First-principles data

Formula & Theory & Result \\
\hline
Ge in Si(001) in the presence of As (Δμ = −0.1 eV) & VASP (PBE) & surface energy (E$_{surf}$) 0.423 J/m^2; surface-clearing potential -0.875 eV; mean surface stress 1.64 N/m; distance from a phase boundary 0.77 eV; segregation energy E$_{seg}$ -0.0817 eV \\
Ge in Si(001) at −2% strain under Te at Δμ = −0.56 eV & our DFT code (LDA) & surface energy (E$_{surf}$) 0.925 J/m^2; surface-clearing potential -1.00 eV; distance from a phase boundary 0.44 eV; segregation energy E$_{seg}$ -0.0219 eV \\
(001) surface of Sn-containing Ge at −2% strain and a relative Br chemical potential of −0.3 eV & our DFT code (r²SCAN) & surface energy (E$_{surf}$) 0.532 J/m^2; mean surface stress -0.135 N/m; distance from a phase boundary 0.48 eV; segregation energy E$_{seg}$ -0.387 eV \\